Computed values

Compound  System  Method  Remark  Result
Ru(0001), with a quarter layer of O in hcp hollows (2×2)  C atom (bonded to 3 H and Pt, and to Ru of the surface) of intact adsorbed Pt(MeCp)Me3, coverage 0.99 per nm²  r2SCAN+rVV10  partly dissociated, with a bond stretched by over 18%  minimum bond distance r_min(C–H) 1.09 angstrom; largest bond length d(C–H) 1.14 angstrom; d_C-Pt 2.05 angstrom; d(C–Ru_surf) 2.47 angstrom; vertical position with respect to the top non-H surface atom prior to adsorption 1.2 angstrom
melt-quenched amorphous InGaZnO4 (quench rate 3 K/ps)  O atom (bonded to 1 In, 1 Ga and 2 Zn; 2.84 Å from the defect) at an O vacancy holding one H (charge +1; as H on metal; the missing O was bonded to 3 In and 1 Zn; nearest metals In at 2.1 Å, In at 2.1 Å, In at 2.5 Å, Zn at 2.7 Å and Ga at 3.1 Å)  r2SCAN meta-GGA  such values missed their lab check; a learned potential made the glass; the sign means little, as η is near 1  ¹⁷O QCC (C_Q) 2.46 MHz; η (EFG) 0.92